crystal & symmetry & system & functional & remark & result \\
\hline
Fe3Co4Ga & P4/mmm & - & DFT-r2SCAN & - & lightness in the CIE L*a*b* color space 80; a* value 0.00; b* value 4; chroma C* 4 \\
rhombohedral PbEuBr₄ & R3̄m, rhombohedral & - & r2SCAN+rVV10 & - & d_NN(Eu–Br) 3.01 Å; d_NN(Pb–Br) 3.04 Å \\
Zr2Pt2Zn & P4/mbm & - & DFT-r2SCAN & - & imaginary part of the dielectric constant due to interband transitions at 0.5 eV 71; imaginary part of the dielectric constant due to interband transitions at 0.75 eV 63; imaginary part of the dielectric constant due to interband transitions at 1 eV 40; imaginary part of the dielectric constant due to interband transitions at 1.25 eV 28; imaginary part of the dielectric constant due to interband transitions at 1.5 eV 22; imaginary part of the dielectric constant due to interband transitions at 2 eV 15 \\
rhombohedral Er₇FeI₁₂ & R3̄, rhombohedral & - & DFT-HSE06 & 4f moments left out & max. abs. magnetic moment per Fe atom (within atomic spheres) 1.32 μ_B; max. abs. magnetic moment per Er atom (within atomic spheres) 0.11 μ_B \\
monoclinic Y₆CO₃N₂ & C2/m, monoclinic & - & DFT-r2SCAN & - & bulk modulus 156 GPa \\
monoclinic Na₃MnCr₂Se₆ & C2/m, monoclinic & - & DFT-r2SCAN & - & d_NN(Cr–Se) 2.56 Å; d_NN(Mn–Se) 2.57 Å; d_NN(Na–Se) 2.90 Å \\
Nd2Cu2O2SeS & P4mm & - & DFT-r2SCAN & 4f levels left out & distance to the convex hull 9 meV per atom; theoretical density 6.85 g cm⁻³ \\
orthorhombic Pd₆Au₅In & Immm, orthorhombic & - & DFT-r2SCAN & - & imaginary part of the dielectric constant due to interband transitions at 0.5 eV 30; imaginary part of the dielectric constant due to interband transitions at 0.75 eV 24; imaginary part of the dielectric constant due to interband transitions at 1 eV 24; imaginary part of the dielectric constant due to interband transitions at 1.25 eV 25; imaginary part of the dielectric constant due to interband transitions at 1.5 eV 26; imaginary part of the dielectric constant due to interband transitions at 2 eV 17 \\
KCo2PdBr8 & P-1 & - & r2SCAN+U+rVV10 shifted to the HSE06 gap & - & refractive index n for 589 nm light polarised almost normal to the a–b plane 2.27; 589 nm index of refraction with vibration direction approximately normal to (100) 2.36; refractive index for 589 nm light polarised at an angle of 10° to the b-axis 2.65 \\
orthorhombic SrZnOSe & Pnma, orthorhombic & - & DFT-r2SCAN & - & number of 3d electrons per zinc atom in filled states 9.9; zinc 3d band centre (filled states only, valence band top at zero) -5.50 eV; number of 2p electrons per oxygen atom in filled states 5.4; oxygen 2p band centre (filled states only, valence band top at zero) -2.25 eV; number of 4p electrons per selenium atom in filled states 5.3; selenium 4p band centre (filled states only, valence band top at zero) -1.50 eV \\
rhombohedral Pu₂Zn₁₇ & R3̄m, rhombohedral & - & DFT-r2SCAN & metallic, and in good metals electrons carry most of the heat & B/G 1.53; longitudinal speed of sound 4.37 km s⁻¹; transverse acoustic velocity 2.59 km s⁻¹; average elastic wave velocity v_m 2.87 km s⁻¹; Debye temperature (Θ_D) 341 K; κ_L,min 0.85 W/m·K \\
tetragonal LaNi₂SnAs & P4/nmm, tetragonal & - & DFT-r2SCAN & - & number of 5d electrons per lanthanum atom in filled states 2.3; occupied La 5d band center relative to the Fermi level -2.71 eV; number of 4f electrons per lanthanum atom in filled states 0.2; occupied La 4f band center relative to the Fermi level -1.80 eV; number of 3d electrons per nickel atom in filled states 8.9; occupied Ni 3d band center relative to the Fermi level -1.83 eV \\
orthorhombic Ag₂Au₂Ga & Cmcm, orthorhombic & - & DFT-r2SCAN & - & lightness in the CIE L*a*b* color space 89; a* value 1; b* value 8; chroma C* 8 \\
tetragonal LaCu₂Si₂ & I4/mmm, tetragonal & - & DFT-r2SCAN & - & rigidity modulus 72.6 GPa; modulus of elasticity in tension 179 GPa; ν 0.24; theoretical density 6.28 g cm⁻³; K 113 GPa; elastic anisotropy index Aᵁ 0.30 \\
C8H10CuN8O6 & P-1 & - & r2SCAN+rVV10 & - & number of 3d electrons per copper atom in filled states 9.3; copper 3d band centre (filled states only, valence band top at zero) -2.28 eV; number of 2p electrons per carbon atom in filled states 2.5; carbon 2p band centre (filled states only, valence band top at zero) -5.57 eV; number of 2p electrons per oxygen atom in filled states 4.5; oxygen 2p band centre (filled states only, valence band top at zero) -3.95 eV \\
orthorhombic La₂Ir₂In & Immm, orthorhombic & - & DFT-r2SCAN & - & avg. Bader charge (La) 1.43 e; avg. Bader charge (Ir) -1.44 e; avg. Bader charge (In) 0.02 e \\
tetragonal La₂Au₃Al₄Sb & P4̄m2, tetragonal & Sb-121 Mossbauer data & DFT-r2SCAN & - & Sb Mössbauer shift δ (w.r.t. InSb) -0.31 mm/s; Mössbauer quadrupole coupling of antimony 7.48 mm/s; zz component of the Sb electric-field-gradient tensor in its principal axis system -17.1 ×10²¹ V/m²; Sb quadrupolar asymmetry parameter η_Q 0.00 \\
orthorhombic CrThS₃ & Pnma, orthorhombic & - & DFT-r2SCAN & - & sulfur 3p band centre (filled states only, valence band top at zero) -3.84 eV \\
orthorhombic Nb₁₂PtSn₃ & Pmmm, orthorhombic & - & DFT-r2SCAN & - & number of 5p electrons per tin atom in filled states 2.8; occupied Sn 5p band center relative to the Fermi level -3.37 eV \\
tetragonal EuPtGe₃ & I4mm, tetragonal & - & DFT-r2SCAN & - & unscreened Drude plasma energy 3.83 eV; minimum unscreened plasma energy over polarizations 2.76 eV; percentage of solar radiation absorbed by an opaque slab 42 %; luminous transmittance T_lum for a 10 nm thin film 26 %; average interband contribution to Im(ε) in the 800–2500 nm range 36 \\
Na2BaCaCl6 & R3 & - & r2SCAN+rVV10 & - & m_e* (∥ ab) 0.48 m_e; m_e*[001] 0.46 m_e \\
C6H14N8O10S & C2/c & - & r2SCAN+rVV10 & - & formation energy -0.68 eV atom⁻¹ \\
triclinic KAlSn₂F₈ & P1̄, triclinic & - & DFT-r2SCAN & - & electron effective mass 1.10 m_e \\
C4H14Cl2N2 & P21/c & - & r2SCAN+rVV10 & - & calculated band-gap energy 5.87 eV \\